[r2SCAN + an RPA correction] interstitial O at the Σ5 (310)[001] symmetric tilt grain boundary in diamond-cubic Si, charge 0, one solute atom per 0.94 nm² (remark: not checked against measurements; the RPA isn't converged): segregation energy from interstitial solution in bulk silicon to the energetically most favourable site (negative if bound) = -0.61 eV